{"compound": "RhAsTe", "space_group": "#14", "system": "(010) face, 6.2 Å thin film", "method": "HSE", "calculated Eg (direct) [eV]": 0.704}
{"compound": "ScBiO3", "space_group": "P21/c", "system": "(010) surface, 11.1 Å film", "method": "HSE", "calculated Eg (direct) [eV]": 3.272}
{"compound": "Fr4OCl2", "space_group": "I4/mmm", "system": "(100) surface, 5.8 Å film", "method": "N12", "calculated Eg (direct) [eV]": 0.640}
{"compound": "PtRb2H6", "space_group": "#225", "system": "(110) face, 8.9 Å thin film", "method": "r²SCAN", "calculated Eg (direct) [eV]": 4.398}
{"compound": "Bi4Sc2Ba3", "space_group": "#12", "system": "(110) face, 13.8 Å thin film", "method": "HSEsol", "remark": "doubtful: the k-mesh, or the interpolation on it, may be too coarse", "calculated Eg (direct) [eV]": 0.933}
{"compound": "AgRb2Cl7", "space_group": "#12", "method": "HISS", "calculated Eg (direct) [eV]": 2.393}
{"compound": "RbSr2TaO5", "space_group": "Immm", "method": "HSE03+SOC", "calculated Eg (direct) [eV]": 4.713}
{"compound": "GaAg2BS4", "space_group": "#82", "system": "(100) face, 8.2 Å thin film", "method": "r²SCAN", "calculated Eg (direct) [eV]": 2.017}
{"compound": "RbKNaSb", "space_group": "P-3m1", "system": "(10-10) surface, 14.6 Å film", "method": "HISS", "remark": "doubtful: the gap is so narrow that the bands may be crossed or inverted", "calculated Eg (direct) [eV]": 0.085}
{"compound": "HgMgSe2", "space_group": "#33", "method": "r²SCAN", "calculated Eg (direct) [eV]": 1.281}
{"compound": "HgTl2Se2", "space_group": "#55", "system": "(010) face, 11.4 Å thin film", "method": "HISS", "calculated Eg (direct) [eV]": 2.025}
{"compound": "ScO2", "space_group": "#12", "system": "(010) face, 6.7 Å thin film", "method": "GGA-PBEsol", "calculated Eg (direct) [eV]": 2.921}